{"compound": "Ba₂SnS₄", "space_group": "P2₁/c", "method": "DFT-HSE06", "theoretical band-gap energy [eV]": 3.0}
{"compound": "BaCaSbI", "space_group": "R-3m", "method": "DFT-HSE06", "theoretical band-gap energy [eV]": 2.4}